Calculated properties

| compound | case | theory | remark | result |
|---|---|---|---|---|
| InAs(110)/TiCr2 interface | - | r²SCAN | - | interface energy 0.46 J/m² |
| Al substituting for Si at the Er3Si5(0001)/Si(111) interface | areal density 1.3 × 10¹⁴ cm⁻² | HSE | an idealized interface; the same calculation in r2SCAN failed its lab check | electron barrier 0.45 eV; hole barrier 0.70 eV |
| ZrNi3(10-10) on a TeO3(10-11) substrate | - | r2SCAN+rVV10 with HSE06 band edges | this method failed a lab check: a barrier's change between two metals on one substrate | electron barrier -0.38 eV; hole barrier 3.53 eV |
| Ag(001) on a matlockite-type BiOCl(001) substrate | - | r2SCAN+rVV10 | this method failed a lab check: a work of adhesion's change between two substrates | work of separation 0.46 J/m²; work of adhesion (at most twice the metal's surface energy) 0.46 J/m²; contact angle 130 degrees |
| Si(001)/RhSi interface, with P segregated at the interface | - | r2SCAN with HSE06 band edges | this method failed its lab check | electron barrier 0.55 eV; hole barrier 0.57 eV |
| In0.3125Ga0.6875P/Ge on In0.3125Ga0.6875P(110) | - | HSE06 + spin-orbit coupling | this method failed a lab check: barrier for electrons | electron barrier from the first layer into the second -0.428 eV |
| CuPd(110) on SrMoO3(110) (cubic perovskite structure) | - | r2SCAN+rVV10 | - | work of separation 1.76 J/m²; work of adhesion (at most twice the metal's surface energy) 1.76 J/m²; contact angle 96 degrees; spacing 1.93 Å |
| TaNi2 on InGaP2(001) | - | r²SCAN | - | interface energy 0.53 J/m² |
| YNi2(100) on top of Nb3B4(001) | - | r2SCAN+rVV10 | - | work of separation 3.96 J/m²; shortest distance across 2.10 Å; contact potential -0.62 eV |
| Cu3TaSe4(110) on top of WS2(0001) | - | r2SCAN+rVV10 | - | work of separation 0.35 J/m²; shortest distance across 2.22 Å; interface dipole 0.40 eV |
| AlTi4N3(0001) on top of CaNb2O4(010) | - | r2SCAN+rVV10 | - | shortest distance across 3.48 Å; interface dipole 2.60 eV |
| Sc2C(0001) on a GeS(100) substrate | - | r2SCAN+rVV10 with HSE06 band edges | this method failed a lab check: a barrier's change between two metals on one substrate | electron barrier 0.52 eV; hole barrier 1.17 eV |
| interface of Si1−xSnx (x = 0.125) with Si1−xGex (x = 0.5) on Si0.5Ge0.5(110) | - | HSE06 + spin-orbit coupling | - | electron barrier from the first layer into the second 0.238 eV; hole barrier from the first layer into the second -0.018 eV; calculated first layer's gap 0.771 eV; calculated second layer's gap 0.991 eV |
| phosphorene/MoxW1−xSe2 (x = 0.5) heterobilayer | - | r2SCAN+rVV10 | - | binding energy 18.49 meV/Å²; spacing 3.491 Å; interface dipole 0.059 eV |
| Ca(111) on a ZrO2(001) (tetragonal zirconia type) substrate | - | r2SCAN+rVV10 | this method failed its lab check | work of separation 1.48 J/m²; contact angle 0 degrees |
| interface of Si0.46875Ge0.5Sn0.03125 with Si1−xGex (x = 0.71875) on Si0.28125Ge0.71875(110) | - | HSE06 + spin-orbit coupling | - | electron barrier from the first layer into the second 0.106 eV; hole barrier from the first layer into the second -0.092 eV; calculated first layer's gap 0.934 eV; calculated second layer's gap 0.948 eV |